Simulation summary

rSCAN predicts that pyrite-type HInO2 (starting from the P213 structure) (remark: doubtful: it includes the strain energy of another functional's geometry) has an energy relative to the Pmn21 structure of 32.65 meV/atom.